Calculated properties

Ca2PtO4 (100) in Pbam, No. 55, 8.6 Å slab / SCAN+rVV10 / valence band maximum below the vacuum level: 4.37 eV
HgPb2Br4 (110) in C2/m, No. 12, 4.2 Å slab / DFT-PBEsol / valence band maximum below the vacuum level: 6.25 eV